Computed values

TlMnBr4 (P-1) was studied in r²SCAN+U+rVV10, where its m*$_{DOS}$,h equals 3.4 m_e, its effective DOS N$_v$ (T = 300 K) equals 1.6e+20 cm⁻³ and its spacing between the uppermost valence band and the next one of like spin equals 0.15 eV. Within r²SCAN+rVV10, BaTe$_2$F$_{10}$ (C2/c) is found to have a m*$_{DOS}$,h of 6.6 m_e, an effective DOS N$_v$ (T = 300 K) of 4.3e+20 cm⁻³ and a VB1–VB2 splitting of 0.00 eV. PuSe$_2$I$_2$ (P$\bar{1}$) was studied in r²SCAN+rVV10, where its m*$_{DOS}$,h equals 7.4 m_e, its effective DOS N$_v$ (T = 300 K) equals 5e+20 cm⁻³ and its spacing between the uppermost valence band and the next one of like spin equals 0.07 eV. CuHgSCl (Pmma) was studied in r²SCAN+rVV10, where its m*$_{DOS}$,h equals 3.5 m_e, its effective DOS N$_v$ (T = 300 K) equals 1.6e+20 cm⁻³ and its VB1–VB2 splitting equals 0.00 eV. Within r²SCAN+rVV10, CuS$_6$Br$_2$ (P$\bar{1}$) is found to have a m*$_{DOS}$,h of 4.2 m_e, an effective DOS N$_v$ (T = 300 K) of 2.1e+20 cm⁻³ and a spacing between the uppermost valence band and the next one of like spin of 0.00 eV. Within r²SCAN+rVV10, santite (KB$_5$O$_6$(OH)$_4$·2H$_2$O) is found to have a m*$_{DOS}$,h of 7.8 m_e, an effective DOS N$_v$ (T = 300 K) of 5.5e+20 cm⁻³ and a VB1–VB2 splitting of 0.00 eV. Within r²SCAN+rVV10, AgCuBr$_4$ (C2/c) is found to have a m*$_{DOS}$,h of 3.5 m_e, an effective DOS N$_v$ (T = 300 K) of 1.7e+20 cm⁻³ and a spacing between the uppermost valence band and the next one of like spin of 0.01 eV. Ga$_2$Te$_5$ (C2/m) was studied in r²SCAN+rVV10, where its m*$_{DOS}$,h equals 0.92 m_e, its effective DOS N$_v$ (T = 300 K) equals 2.2e+19 cm⁻³ and its VB1–VB2 splitting equals 0.36 eV. NbIrSe$_4$ (Pmn2$_1$) was studied in r²SCAN+rVV10, where its m*$_{DOS}$,h equals 2.3 m_e, its effective DOS N$_v$ (T = 300 K) equals 9e+19 cm⁻³ and its VB1–VB2 splitting equals 0.00 eV. ordered HgI$_{0.5}$Br$_{1.5}$ (Pmm2) was studied in r²SCAN+rVV10, where its m*$_{DOS}$,h equals 3.1 m_e, its effective DOS N$_v$ (T = 300 K) equals 1.4e+20 cm⁻³ and its VB1–VB2 splitting equals 0.12 eV. Hg3TaSe2F6 (C2/m) was studied in r²SCAN+rVV10, where its m*$_{DOS}$,h equals 2.6 m_e, its effective DOS N$_v$ (T = 300 K) equals 1e+20 cm⁻³ and its spacing between the uppermost valence band and the next one of like spin equals 2.30 eV. UAs$_2$O$_6$ (C2/m) was studied in r²SCAN+rVV10, where its m*$_{DOS}$,h equals 1.6 m_e, its effective DOS N$_v$ (T = 300 K) equals 5e+19 cm⁻³ and its VB1–VB2 splitting equals 0.82 eV. Within DFT-r2SCAN, Lu(IO3)3 (P21/c) is found to have a m*$_{DOS}$,h of 11 m_e, an effective DOS N$_v$ (T = 300 K) of 9e+20 cm⁻³ and a VB1–VB2 splitting of 0.00 eV. Within r²SCAN+rVV10, LiSO$_3$Br (C2/m) is found to have a m*$_{DOS}$,h of 5.1 m_e, an effective DOS N$_v$ (T = 300 K) of 2.9e+20 cm⁻³ and a VB1–VB2 splitting of 0.18 eV. BiIn$_2$GaS$_6$ (P2$_1$/m) was studied in r²SCAN+rVV10, where its m*$_{DOS}$,h equals 4.4 m_e, its effective DOS N$_v$ (T = 300 K) equals 2.3e+20 cm⁻³ and its VB1–VB2 splitting equals 0.06 eV. C$_7$H$_{14}$AgF$_3$O$_3$S$_4$Si (P2$_1$) was studied in r²SCAN+rVV10, where its m*$_{DOS}$,h equals 5.9 m_e, its effective DOS N$_v$ (T = 300 K) equals 3.6e+20 cm⁻³ and its VB1–VB2 splitting equals 0.31 eV.